First-principles data

Formula, Space group, System, expt., Theory, Result
monoclinic Y₆CuSe₃S₂, C2/m, "(010) slab, 5.9 Å slab", -, DFT-r2SCAN, surface energy σ 1.05 J/m^2
VIr2, I41/amd, "(001) surface, 17.3 Å film", -, r2SCAN+D3(BJ)-ATM, electronic density of states near the Fermi level (within about 0.2 eV) 0.762 states/eV per atom; electron spin polarization in an energy window around EF 34.50 %; maximum site-projected spin moment 1.135 μB
orthorhombic Ti₂Ni₂GeSi, Pmc2₁, "(010) slab, 14.0 Å slab", -, DFT (LDA), work function 3.89 eV
anti-CdCl2-type dicesium oxide, -, "(112̄0) slab, 10.3 Å slab", Cs2O (R-3m): band gap 2.0 eV (n-type), PBE0@PBE, theoretical E_gap 2.75 eV